Calculated properties

[PBEsol] bare (0001)-oriented Ru, band of the antisymmetric C-H stretch of CH3 bonded to N (2 modes per cell) at the reacting site after the step SiMe3* → SiMe2* + Me* (earlier: SiMe3(NMe2) dissociates at its bond to NMe2), in-plane cell area of 1.0 nm² (remark: such values missed their lab check in r2SCAN+rVV10; the product may have lower forms): ω_harm (intensity-weighted mean) = 2954 cm-1
[PBEsol at r2SCAN's lattice] gallium(III) nitride (GaN), Cd–Be defect pair (Cd_Ga–Be_i), charge +1, C1 but nearly Cs symmetry, local vibrational mode: the highest of 7, mainly a stretch of N-Be: ω_harm = 935 cm-1
[r2SCAN+rVV10] Q³ α-cristobalite SiO2(101) surface (4.9 SiOH nm⁻²), band of the C-H stretch of CH bonded to two C and Ru (5 modes per cell) at the reacting site before the step O-Ru(C5H5)* + HCOOH → O-Ru(O2CH)* + CpH (earlier: RuCp2 binds at O-H and loses Cp as CpH), in-plane cell area of 1.6 nm² (remark: such values missed their lab check in r2SCAN+rVV10): ω_harm (intensity-weighted mean) = 3210 cm-1, anharmonic vibrational frequency in the Morse approximation = 3084 cm-1, harmonic frequency with H replaced by D = 2379 cm-1
[r2SCAN+rVV10] InGaZnO4 (amorphous, surface OH: 6.9 nm⁻²), loss peak (mostly the antisymmetric C-H stretch of CH3 bonded to C) in the infrared difference spectrum (after less before, reacting groups only, field normal to the surface, 20 cm-1 line width) of the step O-H* + O-SiH2(NHtBu)* → (O)2SiH2* + tBuNH2 (earlier: SiH2(NHtBu)2 binds at O-H and loses NHtBu as tBuNH2), in-plane cell area of 1.2 nm² (remark: such values missed their lab check in r2SCAN+rVV10; one small patch, and a learned potential made the glass; the product may have lower forms): harmonic vibrational wavenumber ν̃ = 3064 cm-1